Computed values

1. Mg6CuGa2 (P-62m), neutral Mg vacancy (13-fold site), 27-atom cell: HSE06 electronic density of states near the Fermi level (within about 0.4 eV) 0.304 states/eV per atom
2. strontium hafnate (SrHfO₃) (Pnma), Ca atom occupying a Hf lattice site (Ca_Hf), 1 out of 8: WC net spin magnetization integrated over the cell 2 μ_B, max. atomic spin moment ms 0.193 μ_B
3. Mn₆Pt₂PdNi (P4mm): PBEsol (remark: doubtful) total magnetic moment per atom 1.8 μB per atom
4. Ra₂ScPtO₆ (Fm-3m), N atom occupying an O lattice site (N_O), 1 out of 24: r2SCAN+rVV10 electronic density of states near the Fermi level (within about 0.4 eV) 0.525 states/eV per atom
5. face-centered cubic palladium, substitutional Y atom (Y_Pd), 1 out of 27: r2SCAN electronic density of states near the Fermi level (within about 0.4 eV) 1.489 states/eV per atom
6. molybdenum mononitride (MoN) (Pm-3m), neutral interstitial C atom (Cᵢ), 24 atoms per supercell: r2SCAN largest displacement magnitude among host-lattice atoms 0.060 Å
7. HfPdCuSi₂ (I-4m2), (100) surface, 7.5 Å slab: HSE06 electronic density of states near the Fermi level (within about 0.2 eV) 0.233 states/eV per atom
8. InGa₆As₅Sb₂ (Imm2), neutral As-site vacancy (V_As) (site 5 of 5), 28 atoms per supercell: r2SCAN average outward movement of the atoms coordinating the defect site -0.146 Å, largest displacement magnitude among host-lattice atoms 1.030 Å
9. PtNi₂Ga (I-4m2), (100) surface, 3.7 Å slab: LDA electronic density of states near the Fermi level (within about 0.2 eV) 1.271 states/eV per atom
10. MgGa₂GeN₄ (I-42m), S atom occupying a N lattice site (S_N), 25% S-doped: r2SCAN unit cell dimension a 4.831 Å, c-axis lattice parameter 9.331 Å, change in average atomic volume 18.05 %
11. Ba₂SrCl₆ (P-62m), S atom occupying a Cl lattice site (S_Cl) (12-fold site), 1 out of 36: PBEsol substitutional energy 3.3 eV
12. ZrGa2-type TiAl₂: HSE06 electronic density of states near the Fermi level (within about 0.4 eV) 0.347 states/eV per atom
13. Ni₄Cu₃ (I4/mmm), (100) surface, 6.2 Å slab: r2SCAN total magnetic moment per atom 0.4 μB per atom
14. CsCl-type ruthenium monosilicide (Pm-3m), Hf atom occupying a Ru lattice site (Hf_Ru), 1 out of 16: LDA electronic density of states near the Fermi level (within about 0.4 eV) 0.345 states/eV per atom
15. LiH₃NI (P2₁), neutral interstitial Ar atom (Arᵢ), 48-atom cell, chemical potentials of the pure elements: PET-OMat-S (machine-learned potential) (remark: doubtful: it includes the strain energy of another functional's geometry) defect formation energy 1.2 eV
16. Sr₂TiAlO₆ (Fm-3m), neutral Sr-site vacancy (V_Sr), 40-atom cell, chemical potentials of the pure elements: HSE06 (remark: doubtful: it includes the strain energy of another functional's geometry) defect formation energy 10.8 eV
17. Mo₅Cr₃N₈ (Pmm2), neutral interstitial C atom (Cᵢ), 32-atom cell, chemical potentials of the pure elements: TM (remark: doubtful: it includes the strain energy of another functional's geometry) defect formation energy 3.1 eV
18. Nb₂Co₃Ag (Ama2), (010) surface, 4.1 Å slab: PBEsol total magnetic moment per atom 0.3 μB per atom
19. IrSbAs (P2₁/c): r2SCAN+D3(BJ)-ATM average volume per atom 20 Å³/atom
20. copper aluminate spinel: PBEsol electronic density of states near the Fermi level (within about 0.4 eV) 0.485 states/eV per atom, spin polarisation in the vicinity of the Fermi level -70.19 %, max. atomic spin moment ms 0.632 μ_B
21. SrCuSF (P4/nmm), Br atom occupying a F lattice site (Br_F), 1 out of 8: HSE06 (remark: doubtful: it includes the strain energy of another functional's geometry) substitutional energy 4.8 eV
22. K₂RuF₆ (P-3m1), neutral F-site vacancy (V_F), 27 atoms per supercell: HSE06 net spin magnetization integrated over the cell 7 μ_B, max. atomic spin moment ms 1.958 μ_B
23. Hf₃Ni₄As₄ (Fmm2): r2SCAN unit cell dimension a 8.139 Å, lattice constant b 8.139 Å, c-axis lattice parameter 11.38 Å
24. La₂Cu₂O₅ (Pbam), Be atom occupying a Cu lattice site (Be_Cu), 1 out of 8: r2SCAN+SOC electronic density of states near the Fermi level (within about 0.4 eV) 0.218 states/eV per atom
25. Rb₃RhCl₂F₄ (C2/m): SevenNet-0 (machine-learned potential) ΔHf -2.0 eV/atom
26. ordered Ti₃Te₀.₅Se₀.₅ (Pm-3): PET-OMat-S (machine-learned potential) Voigt–Reuss–Hill shear modulus 32.68 GPa, E_Hill 88.48 GPa, ω_max(Γ) of the simulation cell 281.6 cm^-1, alloy formation enthalpy from the Pm-3n parent compounds Ti₃Te and Ti₃Se 15.66 meV per atom, polycrystalline Poisson's ratio ν (Hill average) 0.354, longitudinal wave velocity of the polycrystalline aggregate 4.863 km/s
27. ordered ZnSn₀.₅Si₀.₅As₂ (I-4), In atom occupying a Si lattice site (In_Si), 1 out of 4: r2SCAN unit cell dimension a 5.743 Å, c-axis lattice parameter 11.54 Å, ⟨dNN⟩ (dopant site, 4-fold coordination) 2.599 Å, change in average atomic volume 1.874 %
28. Zr4Ir4SiGe3 (Pm): r2SCAN polycrystalline transverse sound velocity 2.981 km/s, Debye temperature derived from elastic moduli 387.7 K
29. MgTiTa₂O₈ (C2), neutral Ta-site vacancy (V_Ta) (8-fold site), 48-atom cell, chemical potentials of the pure elements: r2SCAN defect formation energy 17.3 eV
30. K₂NbSnO₆ (Fm-3m), Pb atom occupying a Sn lattice site (Pb_Sn), 1 out of 4: PET-OMat-S (machine-learned potential) substitutional energy 2.7 eV
31. Na₂TlAs (P2₁/m), (010) surface, 11.3 Å slab: LDA (remark: doubtful: it includes the strain energy of another functional's geometry) specific surface energy 0.5 J/m2
32. Hf2Co2Pt2ZnAl (P-4m2): r2SCAN electronic density of states near the Fermi level (within about 0.4 eV) 0.253 states/eV per atom, spin polarisation in the vicinity of the Fermi level 82.92 %, max. atomic spin moment ms 1.577 μ_B